First-principles data

Formula, Symmetry, System, Theory, Remark, Result
niobium monosulfide, "P-6m2, No. 187", "Fe_{Nb}, 5.56% Fe", DFT (PBEsol), -, lattice parameter along the a axis 3.252 Å; lattice parameter c 3.295 Å; ⟨d⟩ from the doped site to its 6 NNs 2.481 Å; change in cell volume per atom -0.518 %
Fr₄ZnP₂ (francium zinc phosphide), "R-3m, No. 166", "V_{Zn} (q = 0), 28-atom cell", DFT (PBEsol), "doubtful: the moment doesn't fit the electron count, so bands are partly filled on this k-mesh", total spin magnetic moment of the cell 1.457 μ_B; highest spin magnetic moment among all atomic sites 0.503 μ_B
Ca₂ZnSi (calcium zinc silicide), "Fm-3m, No. 225", -, optB88-vdW, -, calculated band gap E_g 0.00 eV
BaBi₂S₆ (barium bismuth sulfide), "C2/m, No. 12", -, rev-vdW-DF2, -, calculated band gap E_g 0.32 eV
Ni2AuCu, P4mm, -, DFT (PBEsol), -, lowest Γ-point phonon frequency excluding acoustic modes (imaginary reported as negative) 99.80 cm⁻¹
Mg₂ZnCd₃Se₄Te₂, "Cm, No. 8", -, r2SCAN meta-GGA, -, density 4.897 g/cm3; nearest-neighbor distance averaged over all atoms 2.590 Å; lattice parameter along the a axis 22.44 Å; lattice parameter b 4.344 Å; lattice parameter c 7.111 Å; cell angle beta (conventional cell) 90.28 deg
Mn₃GeC, "I4/mcm, No. 140", "N_{C}, 1 in 8", PBEsol+DMFT, -, largest paramagnetic-state d-shell local moment at long times 1.262 μ_B; highest instantaneous on-site magnetic moment of the d electrons 2.361 μ_B
Mg₂MnIr₅B₂ (magnesium manganese iridium boride), "P4/mbm, No. 127", -, vdW-DF2, not the ground state, N(E) within ~0.4 eV of E_F 0.370 states/eV per atom; spin polarization near E_F 32.05 %; highest spin magnetic moment among all atomic sites 2.951 μ_B
K₂Li₂ZrTe₄ (potassium lithium zirconium telluride), "C222, No. 21", "Nb_{Zr}, 1 in 4", r2SCAN meta-GGA, -, lattice parameter along the a axis 6.558 Å; lattice parameter b 14.52 Å; lattice parameter c 6.547 Å; ⟨d⟩ from the doped site to its 4 NNs 2.676 Å; change in cell volume per atom -0.841 %
Sr₄IrPt₃Si₄ (strontium iridium platinum silicide), "I-42m, No. 121", -, PET-MAD-S 1.6 (machine-learned potential), -, Hill shear modulus 14.88 GPa; VRH Young's modulus 36.62 GPa; highest zone-center phonon frequency of the computed cell 363.8 cm⁻¹; ν (Hill average) 0.230; polycrystalline longitudinal sound velocity 2.544 km s⁻¹; transverse acoustic velocity v_T in polycrystalline form 1.506 km s⁻¹
intermetallic Ti₂Ru₃Ir₃Al₄, "Imm2, No. 44", "V_{Ru} (q = 0) (site 2 of 3), 24-atom cell, from the pure elements", HSE06 hybrid DFT, doubtful: it includes the strain energy of another functional's geometry, ΔE_f 2.74 eV
intermetallic Ti₄CrPd₃, "P4/mmm, No. 123", "V_{Cr} (q = 0), 32-atom cell, from the pure elements", DFT (PBEsol), -, ΔE_f 1.58 eV
Ga₃AlAs₄ (gallium aluminum arsenide), "R3m, No. 160", "Si_{Al} (site 2 of 2), 1 in 6", r2SCAN+rVV10, doubtful: it includes the strain energy of another functional's geometry, substitution energy 2.14 eV
Y₂S₂Se, "Immm, No. 71", "P_{S}, 1 in 14", HISS, -, calculated ε(lowest unoccupied) − ε(highest occupied) 1.575 eV; total spin magnetic moment of the cell 1 μ_B; highest spin magnetic moment among all atomic sites 0.579 μ_B
CdZnS₂ (cadmium zinc sulfide), "Pna2₁, No. 33", "(110) surface plane, 10.3 Å film", PET-OMAD-S+D3(BJ) (machine-learned potential), -, specific surface energy 0.96 J/m2
CsKSiH6, F-43m, "Sb substituting for Si, 1 in 8", HISS, doubtful, total spin magnetic moment of the cell 1 μ_B
Sr₂OTe, "Cmcm, No. 63", "(110) surface plane, 12.2 Å film", r2SCAN+D3(BJ)-ATM, -, calculated minimum direct band gap 2.230 eV
intermetallic YSc₃Ni₄, "R-3m, No. 166", "(10-10) surface plane, 3.8 Å film", GAM, doubtful: it includes the strain energy of another functional's geometry, specific surface energy 1.74 J/m2
Cd₈SeTe₇, "Pmm2, No. 25", -, DFT (PBEsol), -, electron effective mass m* 0.05 m0
CaLa2ThN4, I4/mmm, "(100) surface, 5.1 Å film", HSE06 hybrid DFT, -, calculated band gap E_g 1.72 eV
intermetallic Pt₄GaSn, "P4/mmm, No. 123", "(101) surface plane, 13.7 Å film", DFT (PBEsol), -, specific surface energy 1.22 J/m2
In₂GaP₃ (indium gallium phosphide), "Pmn2₁, No. 31", "Si_{Ga}, 1 in 4", MS0, doubtful: it includes the strain energy of another functional's geometry, substitution energy 1.39 eV
intermetallic ScAu₄, "I4/m, No. 87", "(001) surface plane, 6.0 Å film", HSE03, doubtful, N(E) within ~0.2 eV of E_F 0.355 states/eV per atom
intermetallic BaZnIn, "C2/m, No. 12", "Znᵢ (q = 0), 24-atom cell", r2SCAN meta-GGA, -, maximum host-atom displacement Δr_max 0.990 Å